First-principles data

According to r²SCAN, Cu2SrZn (space group R-3m, No. 166) has a Vzz(Sr) of -6.99 ×10²¹ V/m², an electric field gradient asymmetry η at the strontium nucleus of 0.00, a Sr NQCC (absolute value) of 51.5 MHz, a highest zero-field quadrupole resonance frequency of the Sr nuclei of 8.59 MHz, a Vzz(Cu) of 6.18 ×10²¹ V/m² and an electric field gradient asymmetry η at the copper nucleus of 0.00.